Simulation summary

Q: What does HSE give for orthorhombic CoO2 [Pnnm]?
A: The computed smallest direct band-gap energy Eg,dir is 0.62 eV.

Task: estimate the HSE result for Eu4MgTi3O12 [P-1].
Answer: computed smallest direct band-gap energy Eg,dir 0.22 eV

Q: What does HSE give for rhombohedral Tl2CdSnCl6 [R-3]?
A: The computed smallest direct band-gap energy Eg,dir is 3.66 eV, the computed electronic band gap Eg with SOC included is 3.07 eV and the computed direct band gap with SOC is 3.62 eV.

Q: What does HSE give for K2Nd2US6 [C2/m] (remark: 4f levels left out)?
A: The computed smallest direct band-gap energy Eg,dir is 2.67 eV.

Task: estimate the HSE result for C8H12N2O5 [P-1].
Answer: computed smallest direct band-gap energy Eg,dir 6.01 eV and computed electronic band gap Eg with SOC included 5.97 eV

Q: What does r2SCAN+rVV10 give for tetragonal Ba3Sc2O5Br2 [I4/mmm]?
A: The computed smallest direct band-gap energy Eg,dir is 4.51 eV.

Task: estimate the r2SCAN+U result for tetragonal Ac2FeCrO6 [P4/mmm].
Answer: computed smallest direct band-gap energy Eg,dir 2.25 eV and computed electronic band gap Eg with SOC included 2.12 eV

Q: What does HSE give for tetragonal Ce2N2Te [I4/mmm]?
A: The computed smallest direct band-gap energy Eg,dir is 1.47 eV, the computed electronic band gap Eg with SOC included is 1.17 eV and the computed direct band gap with SOC is 1.17 eV.